DFT results

gaseous MoCl3Br2⁻, triplet, anion of: dibromotrichloromolybdenum by r²SCAN-D4//ωB97X-D3(BJ) (remark: the singlet is spin-contaminated, so the true gap is probably about twice this) -> singlet–triplet electronic energy gap (E<sub>S</sub> − E<sub>T</sub>) 0.48 eV
gaseous NiF⁻, triplet, anion of: nickel monofluoride by r²SCAN-D4//ωB97X-D3(BJ) (remark: the singlet is spin-contaminated, so the true gap is probably about twice this; a ground state's spin is unsure) -> singlet–triplet electronic energy gap (E<sub>S</sub> − E<sub>T</sub>) 0.35 eV
gaseous MoCl3I, name: trichloroiodomolybdenum by PBE0-D3(BJ)//ωB97X-D3(BJ) (remark: the singlet is spin-contaminated, so the true gap is probably about twice this) -> singlet–triplet electronic energy gap (E<sub>S</sub> − E<sub>T</sub>) 0.35 eV
gaseous BiBr2⁻, triplet, anion of: bismuth dibromide by B2GP-PLYP-D3(BJ)//ωB97X-D3(BJ) -> singlet–triplet electronic energy gap (E<sub>S</sub> − E<sub>T</sub>) 0.24 eV
gaseous TaCl2Br2⁻, triplet, anion of: dibromodichlorotantalum by PBE0-D3(BJ)//ωB97X-D3(BJ) (remark: the singlet is spin-contaminated, so the true gap is probably about twice this) -> singlet–triplet electronic energy gap (E<sub>S</sub> − E<sub>T</sub>) 0.27 eV
gaseous MoOCl(OiPr), name: chloro(isopropoxo)oxomolybdenum by ωB97M-V//ωB97X-D3(BJ) (remark: the singlet is spin-contaminated, so the true gap may differ much) -> singlet–triplet electronic energy gap (E<sub>S</sub> − E<sub>T</sub>) 0.19 eV
gaseous PbMe⁻, triplet, anion of: methyllead by PBE0-D3(BJ)//ωB97X-D3(BJ) (remark: the singlet is spin-contaminated, so the true gap is probably about twice this) -> singlet–triplet electronic energy gap (E<sub>S</sub> − E<sub>T</sub>) 0.23 eV
gaseous MoSF3⁻, triplet, anion of: trifluorosulfidomolybdenum by ωB97M-V//ωB97X-D3(BJ) (remark: the singlet is spin-contaminated, so the true gap is probably about twice this) -> singlet–triplet electronic energy gap (E<sub>S</sub> − E<sub>T</sub>) 0.32 eV
gaseous Ti(NH2)⁻, triplet, anion of: amidotitanium by PBE0-D3(BJ)//ωB97X-D3(BJ) (remark: the singlet is spin-contaminated, so the true gap is probably about twice this) -> singlet–triplet electronic energy gap (E<sub>S</sub> − E<sub>T</sub>) 0.43 eV
gaseous TiCpBr, name: bromo(cyclopentadienyl)titanium by PBE0-D3(BJ)//ωB97X-D3(BJ) (remark: the singlet is spin-contaminated, so the true gap is probably about twice this) -> singlet–triplet electronic energy gap (E<sub>S</sub> − E<sub>T</sub>) 0.33 eV
gaseous RhF(OH)⁺, triplet, cation of: fluoro(hydroxo)rhodium by ωB97M-V//ωB97X-D3(BJ) (remark: the singlet is spin-contaminated, so the true gap is probably about twice this) -> singlet–triplet electronic energy gap (E<sub>S</sub> − E<sub>T</sub>) 0.26 eV
gaseous Nb(NtBu)Cl2⁻, triplet, anion of: (tert-butylimido)dichloroniobium by r²SCAN-D4//ωB97X-D3(BJ) (remark: the singlet is spin-contaminated, so the true gap may differ much; a ground state's spin is unsure) -> singlet–triplet electronic energy gap (E<sub>S</sub> − E<sub>T</sub>) 0.08 eV
gaseous Mn(CO)3⁻, triplet, anion of: tricarbonylmanganese by ωB97M-V//ωB97X-D3(BJ) (remark: the singlet is spin-contaminated, so the true gap may differ much; a ground state's spin is unsure; spin-contaminated) -> singlet–triplet electronic energy gap (E<sub>S</sub> − E<sub>T</sub>) 0.29 eV
gaseous TiOF⁻, triplet, anion of: fluorooxotitanium by B2GP-PLYP-D3(BJ)//ωB97X-D3(BJ) (remark: the singlet is spin-contaminated, so the true gap may differ much; a ground state's spin is unsure) -> singlet–triplet electronic energy gap (E<sub>S</sub> − E<sub>T</sub>) 0.11 eV
gaseous TaHF⁺, triplet, cation of: fluorohydridotantalum by r²SCAN-D4//ωB97X-D3(BJ) (remark: the singlet is spin-contaminated, so the true gap is probably about twice this) -> singlet–triplet electronic energy gap (E<sub>S</sub> − E<sub>T</sub>) 0.22 eV
gaseous Rh(O2CH), name: (formato)rhodium by B2GP-PLYP-D3(BJ)//ωB97X-D3(BJ) (remark: the singlet is spin-contaminated, so the true gap may differ much) -> singlet–triplet electronic energy gap (E<sub>S</sub> − E<sub>T</sub>) 0.36 eV
gaseous RuF2(OH)⁺, triplet, cation of: difluoro(hydroxo)ruthenium by PBE0-D3(BJ)//ωB97X-D3(BJ) (remark: the singlet is spin-contaminated, so the true gap is probably about twice this) -> singlet–triplet electronic energy gap (E<sub>S</sub> − E<sub>T</sub>) 0.33 eV
gaseous RhO⁻, triplet, anion of: rhodium monoxide by r²SCAN-D4//ωB97X-D3(BJ) (remark: the singlet is spin-contaminated, so the true gap is probably about twice this) -> singlet–triplet electronic energy gap (E<sub>S</sub> − E<sub>T</sub>) 0.31 eV
gaseous TiEt⁺, triplet, rearranged, cation of: ethyltitanium by r²SCAN-D4//ωB97X-D3(BJ) (remark: the singlet is spin-contaminated, so the true gap is probably about twice this) -> singlet–triplet electronic energy gap (E<sub>S</sub> − E<sub>T</sub>) 0.45 eV
gaseous Se(OEt)⁺, triplet, cation of: ethoxoselenium by B2GP-PLYP-D3(BJ)//ωB97X-D3(BJ) (remark: the singlet is spin-contaminated, so the true gap is probably about twice this) -> singlet–triplet electronic energy gap (E<sub>S</sub> − E<sub>T</sub>) 0.29 eV
gaseous SeS, name: selenium monosulfide by B2GP-PLYP-D3(BJ)//ωB97X-D3(BJ) (remark: the singlet is spin-contaminated, so the true gap is probably about twice this) -> singlet–triplet electronic energy gap (E<sub>S</sub> − E<sub>T</sub>) 0.25 eV
gaseous MoCp2H⁺, triplet, cation of: bis(cyclopentadienyl)hydridomolybdenum by B2GP-PLYP-D3(BJ)//ωB97X-D3(BJ) (remark: the singlet is spin-contaminated, so the true gap is probably about twice this) -> singlet–triplet electronic energy gap (E<sub>S</sub> − E<sub>T</sub>) 0.28 eV
gaseous VI3, name: vanadium triiodide by ωB97M-V//ωB97X-D3(BJ) (remark: the singlet is spin-contaminated, so the true gap is probably about twice this) -> singlet–triplet electronic energy gap (E<sub>S</sub> − E<sub>T</sub>) 0.46 eV
gaseous BiO⁻, triplet, anion of: bismuth monoxide by B2GP-PLYP-D3(BJ)//ωB97X-D3(BJ) (remark: the singlet is spin-contaminated, so the true gap is probably about twice this) -> singlet–triplet electronic energy gap (E<sub>S</sub> − E<sub>T</sub>) 0.21 eV
gaseous Nb(NH2)4⁻, triplet, anion of: tetraamidoniobium by PBE0-D3(BJ)//ωB97X-D3(BJ) (remark: a ground state's spin is unsure; the ion is at best metastable) -> singlet–triplet electronic energy gap (E<sub>S</sub> − E<sub>T</sub>) 0.08 eV
gaseous HfBr⁻, triplet, anion of: hafnium monobromide by r²SCAN-D4//ωB97X-D3(BJ) (remark: the singlet is spin-contaminated, so the true gap is probably about twice this) -> singlet–triplet electronic energy gap (E<sub>S</sub> − E<sub>T</sub>) 0.28 eV
gaseous Te(iPr)⁺, triplet, cation of: isopropyltellurium by PBE0-D3(BJ)//ωB97X-D3(BJ) (remark: the singlet is spin-contaminated, so the true gap is probably about twice this) -> singlet–triplet electronic energy gap (E<sub>S</sub> − E<sub>T</sub>) 0.36 eV
gaseous MoOCl2, name: dichlorooxomolybdenum by ωB97M-V//ωB97X-D3(BJ) (remark: the singlet is spin-contaminated, so the true gap is probably about twice this) -> singlet–triplet electronic energy gap (E<sub>S</sub> − E<sub>T</sub>) 0.27 eV
gaseous Os(OH)2, name: dihydroxoosmium by PBE0-D3(BJ)//ωB97X-D3(BJ) (remark: the singlet is spin-contaminated, so the true gap may differ much; a ground state's spin is unsure) -> singlet–triplet electronic energy gap (E<sub>S</sub> − E<sub>T</sub>) 0.18 eV
gaseous MoEtCl4⁻, triplet, anion of: tetrachloro(ethyl)molybdenum by ωB97M-V//ωB97X-D3(BJ) (remark: the singlet is spin-contaminated, so the true gap is probably about twice this) -> singlet–triplet electronic energy gap (E<sub>S</sub> − E<sub>T</sub>) 0.36 eV
gaseous Mo(cod), name: (1,5-cyclooctadiene)molybdenum by PBE0-D3(BJ)//ωB97X-D3(BJ) (remark: the singlet is spin-contaminated, so the true gap is probably about twice this) -> singlet–triplet electronic energy gap (E<sub>S</sub> − E<sub>T</sub>) 0.31 eV
gaseous MoBr2(CO)4, name: dibromotetracarbonylmolybdenum by B2GP-PLYP-D3(BJ)//ωB97X-D3(BJ) (remark: the singlet is spin-contaminated, so the true gap is probably about twice this) -> singlet–triplet electronic energy gap (E<sub>S</sub> − E<sub>T</sub>) 0.21 eV